{"formula": "SnPbO2", "sg": "P4/nmm", "case": "sheet, 3 layers", "xc": "HSE06@PBE", "calculated lowest direct bandgap [eV]": 2.387}
{"formula": "beta′-ZnCu", "case": "(110) face, 10.5 Å thick film", "xc": "PBEsol", "remark": "doubtful: it includes the strain energy of another functional's geometry", "surface energy σ [J m-2]": 1.41}
{"formula": "ordered Sn0.5Si0.5O2", "sg": "C2221, #20", "case": "phosphorus at the oxygen position (P_O) (site 1 of 2), 12.5% P substitution", "xc": "PBEsol", "calculated largest energy gap near the Fermi level [eV]": 1.069, "calculated HOMO-LUMO energy gap ΔE_HL [eV]": 0.733}
{"formula": "LiMg2Ag", "sg": "Fm-3m", "case": "(110) surface, 9.4 Å film", "xc": "r2SCAN+rVV10", "workfunction [eV]": 3.99}
{"formula": "Au2O3", "sg": "Fdd2, #43", "case": "(010) face, 12.8 Å thick film", "xc": "SevenNet-l3i5 (machine-learned potential)", "surface energy σ [J m-2]": 0.84}
{"formula": "ordered Cd0.2Hg0.2Zn0.6S", "sg": "Cm, #8", "case": "neutral zinc monovacancy (V_Zn) (site 2 of 3), 30-atom cell, μ_i = μ_i(pure element)", "xc": "PET-OMat-S+D3(BJ) (machine-learned potential)", "ΔE_f [eV]": 3.75}
{"formula": "ZnSiCl6", "sg": "R-3, #148", "case": "neutral zinc monovacancy (V_Zn), 32-atom supercell", "xc": "PBE+D3(BJ)", "calculated largest energy gap near the Fermi level [eV]": 2.634, "calculated HOMO-LUMO energy gap ΔE_HL [eV]": 0.000}
{"formula": "ordered ZrSe1.5Te0.5", "sg": "Cm, #8", "case": "sheet, 2 monolayers", "xc": "LDA", "workfunction [eV]": 5.30}
{"formula": "MnFe5", "sg": "P-3m1", "xc": "r2SCAN+rVV10", "remark": "doubtful", "heat of formation [eV per atom]": 0.07}
{"formula": "InBP2", "sg": "R3m, #160", "case": "(11-20) face, 5.4 Å thick film", "xc": "r2SCAN+SOC", "remark": "doubtful: it includes the strain energy of another functional's geometry", "surface energy σ [J m-2]": 0.22}
{"formula": "cassiterite (SnO2)", "case": "(001) face, 8.0 Å thick film", "xc": "HSE06@PBE", "ionization energy [eV]": 7.85, "measured": "SnO2 (P42/mnm): ionisation energy 7.9 eV (valence band maximum relative to vacuum)"}
{"formula": "ordered Hf0.25Ti0.25Zr0.5O2", "sg": "P-1, #2", "xc": "LAK", "remark": "doubtful", "electron band mass [mₑ]": 1.24}
{"formula": "NiAs-type CrTe", "sg": "P63/mmc", "case": "(10-10) surface, 7.0 Å film", "xc": "PBEsol", "surface energy σ [J m-2]": 0.58}
{"formula": "Pt6SiGe2", "sg": "P-6, #174", "xc": "r²SCAN", "remark": "doubtful: the cell and its end members may not have kept one structure", "energy of mixing ΔE_mix (reference states: Pt2Ge and Pt2Si, both in space group P-62m) [meV atom⁻¹]": 4.165}
{"formula": "tetragonal InAgSe2", "case": "(110) face, 4.3 Å thick film", "xc": "PBEsol", "ionization energy [eV]": 5.85}
{"formula": "W4Ti", "sg": "C2/m, #12", "case": "(100) face, 12.8 Å thick film", "xc": "PW91", "workfunction [eV]": 3.98}